Simulation summary

- LiNb8O14 (space group Pbam): r2SCAN mass per unit volume 5.78 g/cm³, energy above the convex hull of competing phases 55 meV per atom, cohesion energy 6.65 eV atom⁻¹, density of states at the Fermi level 0.17 per eV per atom
- Ag4 Al2 Zn3 (space group P1̄, No. 2): r2SCAN+rVV10 mass per unit volume 8.13 g/cm³, energy above the convex hull of competing phases 12 meV per atom, cohesion energy 2.84 eV atom⁻¹, density of states at the Fermi level 0.21 per eV per atom
- Ca3 Ni14 Si1 (space group Cmmm, No. 65): r2SCAN mass per unit volume 6.70 g/cm³, energy above the convex hull of competing phases 8 meV per atom, cohesion energy 4.40 eV atom⁻¹, density of states at the Fermi level 0.77 per eV per atom
- wurtzite-stannite copper cadmium tin sulfide: r2SCAN mass per unit volume 4.76 g/cm³, energy above the convex hull of competing phases 9 meV per atom, cohesion energy 3.52 eV atom⁻¹ [lab value: Cu2CdSnS4 (tetragonal, I-42m): density 4.75 g/cm³]
- Cu1 Ru4 Ta3 (space group Im3̄m, No. 229): r2SCAN mass per unit volume 14.06 g/cm³, energy above the convex hull of competing phases 16 meV per atom, cohesion energy 6.96 eV atom⁻¹, density of states at the Fermi level 0.39 per eV per atom
- B2 MnNi (space group Pm-3m): r2SCAN mass per unit volume 7.57 g/cm³, energy above the convex hull of competing phases -65 meV per atom, cohesion energy 4.22 eV atom⁻¹, density of states at the Fermi level 0.49 per eV per atom
- LaIrGeO (space group P4/nmm): r2SCAN mass per unit volume 9.43 g/cm³, energy above the convex hull of competing phases -49 meV per atom, cohesion energy 6.44 eV atom⁻¹, density of states at the Fermi level 0.18 per eV per atom
- Nb3Mo (space group P4/mmm): r2SCAN mass per unit volume 8.98 g/cm³, energy above the convex hull of competing phases 8 meV per atom, cohesion energy 6.27 eV atom⁻¹, density of states at the Fermi level 1.01 per eV per atom
- Al1 Nb8 Rh23 (space group P4/mmm, No. 123): r2SCAN mass per unit volume 11.24 g/cm³, energy above the convex hull of competing phases 18 meV per atom, cohesion energy 6.23 eV atom⁻¹, density of states at the Fermi level 0.53 per eV per atom
- Cu2 Hg1 Se4 Si1 (space group I4̄2m, No. 121): r2SCAN+rVV10 mass per unit volume 6.29 g/cm³, energy above the convex hull of competing phases -3 meV per atom, cohesion energy 3.42 eV atom⁻¹ [lab value: Cu2 Hg1 Se4 Si1 (wurtz-stannite, Pmn21): density 6.248 g/cm³ (300 K, X-ray)]
- Lu2Co12P7 (space group P-6): r2SCAN mass per unit volume 8.70 g/cm³, energy above the convex hull of competing phases 1 meV per atom, cohesion energy 4.95 eV atom⁻¹, density of states at the Fermi level 0.37 per eV per atom
- Ag2MoO4 (space group P-1): r2SCAN mass per unit volume 6.26 g/cm³, energy above the convex hull of competing phases 18 meV per atom, cohesion energy 4.54 eV atom⁻¹ [lab value: Ag2MoO4 (cubic, Fd-3m): density 6.18 g/cm³ (298 K)]
- GaMo4Se4S4 (space group F-43m): r2SCAN mass per unit volume 5.76 g/cm³, energy above the convex hull of competing phases -22 meV per atom, cohesion energy 4.48 eV atom⁻¹
- InN (indium nitride), without spin polarization: r2SCAN mass per unit volume 6.86 g/cm³, cohesion energy 3.69 eV atom⁻¹ [lab value: InN (P63mc): density 6.81 g/cm³ (298 K), cohesive energy 3.86 eV per atom (heats of formation)]
- verneite (Na₂Ca₃Al₂F₁₄): r2SCAN+rVV10 mass per unit volume 3.09 g/cm³, energy above the convex hull of competing phases 1 meV per atom, cohesion energy 5.29 eV atom⁻¹ [lab value: density 2.974 g/cm³ (verneite, from unit cell and empirical formula of natural sample, X-ray density)]
- Ba4 Nb25 O40 (space group P2/m, No. 10): r2SCAN mass per unit volume 6.48 g/cm³, energy above the convex hull of competing phases 24 meV per atom, cohesion energy 6.78 eV atom⁻¹, density of states at the Fermi level 0.17 per eV per atom
- B3 Rh7 (space group P6₃mc, No. 186): revTPSS mass per unit volume 10.96 g/cm³, density of states at the Fermi level 1.02 per eV per atom [lab value: density 10.823 g/cm³ (X-ray)]
- Li3MnO3 (space group P42/mnm): r2SCAN mass per unit volume 2.98 g/cm³, energy above the convex hull of competing phases 20 meV per atom, cohesion energy 4.44 eV atom⁻¹
- C1 Ge7 O32 Sr16 (space group P1, No. 1): r2SCANh mass per unit volume 4.98 g/cm³, energy above the convex hull of competing phases 21 meV per atom
- Al1 Si1 Te1 (space group R3̄m, No. 166): r2SCAN+rVV10 mass per unit volume 3.71 g/cm³, energy above the convex hull of competing phases 3 meV per atom, cohesion energy 3.97 eV atom⁻¹
- Ca4 Pd2 Sb1 Sr1 (space group I4/mcm, No. 140), without spin polarization: r2SCAN mass per unit volume 4.22 g/cm³, cohesion energy 3.35 eV atom⁻¹, density of states at the Fermi level 0.411 per eV per atom
- In1 N3 Zr4 (space group P6₃/mmc, No. 194): r2SCAN mass per unit volume 7.36 g/cm³, energy above the convex hull of competing phases -3 meV per atom, cohesion energy 6.52 eV atom⁻¹, density of states at the Fermi level 0.25 per eV per atom
- Nb3 Se8 W1 (space group P6₃/mmc, No. 194): r2SCAN+rVV10 mass per unit volume 7.02 g/cm³, energy above the convex hull of competing phases 15 meV per atom, cohesion energy 5.09 eV atom⁻¹, density of states at the Fermi level 0.46 per eV per atom
- CuHg2AlTe4 (space group Pmn21): r2SCAN mass per unit volume 6.67 g/cm³, energy above the convex hull of competing phases 9 meV per atom, cohesion energy 2.49 eV atom⁻¹
- As1 Ge2 S2 (space group C2/m, No. 12): r2SCAN+D4 mass per unit volume 3.93 g/cm³, energy above the convex hull of competing phases 194 meV per atom, density of states at the Fermi level 0.18 per eV per atom
- Al1 Ba1 In1 Se4 (space group P4/nbm, No. 125): r2SCAN+rVV10 mass per unit volume 4.62 g/cm³, energy above the convex hull of competing phases 9 meV per atom, cohesion energy 4.15 eV atom⁻¹
- Ga2S3 (space group R-3m): r2SCAN+rVV10 mass per unit volume 4.15 g/cm³, energy above the convex hull of competing phases 144 meV per atom, cohesion energy 3.73 eV atom⁻¹ [lab value: Ga2S3 (Cc): density 3.65 g/cm³ (298 K), cohesive energy 3.92 eV per atom (heats of formation)]
- rocksalt tantalum carbide (space group Fm3̄m, No. 225): PBEsol mass per unit volume 14.65 g/cm³, energy above the convex hull of competing phases -21 meV per atom, density of states at the Fermi level 0.31 per eV per atom [lab value: density 14.3 g/cm³ (face-centred cubic)]
- Co1 Mo16 Ni31 (space group Fmm2, No. 42): r2SCAN mass per unit volume 9.82 g/cm³, energy above the convex hull of competing phases 11 meV per atom, cohesion energy 5.02 eV atom⁻¹, density of states at the Fermi level 0.67 per eV per atom
- Mn3Co4Si (space group I4/mmm): r2SCAN mass per unit volume 7.96 g/cm³, energy above the convex hull of competing phases 40 meV per atom, cohesion energy 4.46 eV atom⁻¹, density of states at the Fermi level 0.54 per eV per atom
- Cl2 Cs4 Se1 (space group I4₁/amd, No. 141): r2SCAN+rVV10 mass per unit volume 3.60 g/cm³, energy above the convex hull of competing phases 59 meV per atom, cohesion energy 3.05 eV atom⁻¹
- alpha-strontium metatantalate: r2SCAN mass per unit volume 7.64 g/cm³, energy above the convex hull of competing phases -30 meV per atom, cohesion energy 7.16 eV atom⁻¹